DFT results

compound  symmetry  theory  remark  excess enthalpy over a mechanical mixture of Pmmm Cu3AgO4 and Pmmm Li3AgO4 [meV/atom]
Li2CuAgO4  #25  optB88-vdW+U  doubtful: it includes the strain energy of another functional's geometry  -39.79